Calculated properties

Compound, Space group, System, Method, Lattice strain Δd/d_0 of the (0001) planes [%]
ordered MoSe1.5Te0.5, "P3m1, #156", (0001) in-plane biaxial strain of -2.25%, PBE+D3(BJ), 0.975
NiZn5O6 (nickel zinc oxide), "P3m1, #156", (0001) in-plane biaxial strain of +1%, DFT (PBEsol), -1.234
Hg2Zn5S6Se, "R3m, #160", (0001) in-plane biaxial strain of -0.75%, DFT (PBE), 0.494
Ru-Ir compound RuIr, "P-6m2, #187", (0001) in-plane biaxial strain of -2.4%, DFT (PBE), 1.544
Eu-Ag compound EuAg5, "P6/mmm, #191", (0001) in-plane biaxial strain of -1%, DFT (PBE), 0.827
Hf3Zr2Se10, P-3m1, +1% biaxial strain in the (0001) plane, PBE+D3(BJ), -0.395
anti-CdI2-type ditungsten carbide, -, (0001) in-plane biaxial strain of -0.8%, DFT (PBEsol), 0.771
MgZnO2, P3m1, -1.5% biaxial strain in the (0001) plane, DFT (PBE), 1.474